First-principles data

According to optB88-vdW, Al₃As₂P (Cc, monoclinic) has a hole effective mass (harmonic mean over directions) of 0.288 m_e.
According to PBEsol, a neutral Rh self-interstitial (Rhᵢ) in ordered Ba₀.₅Sr₀.₅Rh₂Ge₂ (C2/m, monoclinic) (30-atom cell, from the pure elements) (remark: doubtful) has an energy of formation of 1.16 eV.
Experiment gives bulk InP (cubic (-43m), F-43m) a band gap of 1.35 eV. At the PBE0@PBE level, the (110) facet of indium phosphide (InP) (18.7 Å film) shows a computed band-gap energy of 2.23 eV.
According to PBE, the PtSeTe (11-20) surface (P3m1, trigonal) (5.9 Å film) has a WF of 5.16 eV.
At the PBEsol level, a (111)-oriented film of gold (Au) (about 12 Å thick, with Pd for the outermost Au) shows a mean nearest-neighbour distance of 2.806 Å, a vertical distance between the top and bottom atoms of 9.162 Å and a substituent–host nearest-neighbor distance in the film of 2.784 Å.
According to revTPSS, a neutral S vacancy (site 3 of 3) in Zn5S3Se2 (Cm) (30-atom cell, from the pure elements) (remark: doubtful: it includes the strain energy of another functional's geometry) has an energy of formation of 3.39 eV.
According to PBE, a Te-for-Se substitution (Te_Se) in HfSSe (P-6m2, hexagonal) (1 in 8) (remark: doubtful: it includes the strain energy of another functional's geometry) has a substitutional energy of 0.82 eV.
At the optB88-vdW level, tetragonal iron telluride shows a computed band-gap energy of 0.00 eV.